Computed values

FeB-type YCu [Pnma] / r2SCAN+rVV10 / net magnetic moment μ: 0.00 Bohr magnetons per atom
GdTiSbO6 [P312] / Boltzmann equation in r2SCAN (remark: without scattering by spins) / lattice thermal conductivity anisotropy ratio κ_max/κ_min at 300 K (BTE, r2SCAN): 1.23 / lowest directional κL at 300 K (r2SCAN): 6.06 W/m-K / Tr(κL)/3 at 300 K from DFT (r2SCAN) and the Boltzmann transport equation: 6.99 W/m-K
TaIr2 [Cmcm] / r2SCAN meta-GGA / mass per unit volume: 20.41 g cm⁻³ / E_coh: 7.94 eV per atom / density of states at the Fermi energy: 0.54 per eV per atom
barium metatantalate (BaTa2O6) [P-31m], temperature: 300 / HSE06 hybrid DFT / κL along c at 300 K (HSE06, phonon BTE): 1.82 W/m-K
Ti6SnSb [Pm-3] / r2SCAN meta-GGA / average interband ε2 from 800 to 2500 nm: 37.2 / ⟨σ_abs⟩/V over the 700–1350 nm band for a small sphere in H₂O: 4.6 μm² per μm³ / ⟨σ_abs⟩/V over the 400–700 nm band for a small sphere in H₂O: 16.1 μm² per μm³
sodium orthoantimonate (Na3SbO4) [P2/c] / r2SCANh / high-frequency relative permittivity: 2.90 / lowest Γ-point optical vibrational wavenumber: 87 cm^-1 / highest optical phonon frequency for q → 0 including the nonanalytic term: 699 cm^-1
LaMoO3 [Pnma], temperature: 300 / r2SCAN+U (remark: without scattering by spins) / lattice thermal conductivity along the most conductive direction at 300 K (BTE, r2SCAN+U): 5.41 W/m-K / r2SCAN+U BTE mean phonon thermal conductivity at 300 K neglecting phonon-isotope scattering: 5.26 W/m-K / lattice thermal conductivity along the a axis at 300 K from the Boltzmann transport equation with r2SCAN+U: 5.25 W/m-K / r2SCAN+U phonon thermal conductivity in the b direction at 300 K from the Boltzmann transport equation: 4.98 W/m-K / κL along c at 300 K (r2SCAN+U, phonon BTE): 5.41 W/m-K
La3N2S [P-3m1] / anisotropic Eliashberg theory in r2SCAN / anisotropic Eliashberg Tc with the r2SCAN functional (incl. SOC correction, if any): 0.0 K
Hf3N [R-3c] / r2SCAN meta-GGA / intermediate-to-maximum principal plasma frequency ratio: 0.68 / planar-surface αs: 49 % / T_vis (daylight, 200 nm thick film): 0.00 % / plasmonic quality factor −ε1/ε2 at 555 nm: 0.00 / R at 555 nm: 47 % / reflectivity difference ΔR between polarisations at λ = 555 nm: 3 points
MnCo [Pm-3m], (210) face / r2SCAN meta-GGA / E_surf: 2.39 J/m2
Cu3GaTe4 [I-42m], temperature: 300, grain: 20 / r2SCAN+rVV10 / proportion of heat-carrying phonon scattering due to four-phonon interactions in an r2SCAN BTE calculation at 300 K: 20.2 % / mean free path above which phonons carry half of the heat at 300 K (Boltzmann transport, r²SCAN): 160.8 nm
ZrSeS [P-3m1] / rev-vdW-DF2 / mass per unit volume: 4.71 g cm⁻³ / formation energy with respect to competing phases: 5 meV/atom